Computed values

* bixbyite In$_{2}$O$_{3}$ in Ia$\bar{3}$, aluminum-for-indium substitution, charge +1, spin 1/2, on the In site with 6 O at a mean 2.19 Å, about C2 symmetry, nucleus: In with 6 O at 2.16 to 2.33 Å, 2.33 Å from the atom with the most spin, mean of 2 alike: DD-PBE0 on HSE06 geometries C$_{Q}$(¹¹⁵In) 180 MHz, Voronoi atomic spin population ρ -0.004 electrons
* InGaZnO4 in P2/m, vacancy of Ga next to a vacancy of O, Ga and Zn ordered in rows, charge 0, spin 1/2, on the O site with 2 Ga and 2 Zn at a mean 1.99 Å, about C1 symmetry, nucleus: In with 6 O at 2.10 to 2.26 Å, 4.75 Å from the atom with the most spin: DD-PBE0 on HSE06 geometries C$_{Q}$(¹¹⁵In) 198 MHz, Voronoi atomic spin population ρ 0.000 electrons